Rb2CuSbCl6 (space group Fm-3m, No. 225) was studied in r²SCAN+rVV10, where its DOS effective mass of electrons mde equals 0.96 m_0, its m*e along the lightest axis equals 0.38 m_0, its m*e along the heaviest axis equals 0.38 m_0, its CB to CB+1 separation ΔE at the CBM k-point equals 2.21 eV, its density of states effective mass of holes mdh equals 1.14 m_0 and its smallest principal effective mass of holes equals 0.43 m_0. Within DFT (r2SCAN), calcium silver tantalum oxide (Ca2AgTa3O10) (space group I-4m2, No. 119) is found to have a DOS effective mass of electrons mde of 0.90 m_0, a m*e along the lightest axis of 0.30 m_0, a CB to CB+1 separation ΔE at the CBM k-point of 0.28 eV, a density of states effective mass of holes mdh of 9.03 m_0, a smallest principal effective mass of holes of 4.12 m_0 and a vertical energy spacing from the valence band edge to the next band below of 0.00 eV.